bare (110) surface of rutile SnO2, reaction Sn* + 2 GaCl3(g) → [2 Ga in Sn's place, with 2 Cl adsorbed]* + SnCl4(g) at a top Sn atom (originally bonded to 5 O), 1.29 nm^2 surface supercell; ωB97M-V//r2SCAN+rVV10 (remark: not checked against measurements; sensitive to the slab's thickness; the new atom lies far from the old one's site); conversion energy ΔE_conv: -2.76 eV
clean Y2O3(111) surface of the bixbyite phase, reaction Y* + SnCl4(g) → [1 Sn in Y's place, with 1 Cl adsorbed]* + YCl3(g) at a top Y atom (originally bonded to 5 O), 1.94 nm^2 surface supercell; RPBE//r2SCAN+rVV10 (remark: not checked against measurements); conversion energy ΔE_conv: -0.34 eV